First-principles data

| formula | symmetry | functional | remark | mixing enthalpy with respect to I-4 AgBiCr2O8 and I-4 AgBiMo2O8 [meV/atom] |
|---|---|---|---|---|
| AgBiCrMoO8 | I-4 | PBE+U | doubtful: it includes the strain energy of another functional's geometry | -4.801 |